Calculated properties

* La₃TiBi₅ in P6₃/mcm, r2SCAN structure: LAK (remark: without dispersion, so weakly bound layers or chains may lie too far apart) ⟨vF⟩ 6.93 ×10⁵ m/s
* epsilon-titanium dihydride in I4/mmm, r2SCAN structure: HSE06 ⟨vF⟩ 4.68 ×10⁵ m/s
* Zr₅Ge₃ in P6₃/mcm, r2SCAN structure: r²SCAN + SOC ⟨vF⟩ 4.00 ×10⁵ m/s
* yttrium tetraboride in P4/mbm, r2SCAN structure: LAK ⟨vF⟩ 7.14 ×10⁵ m/s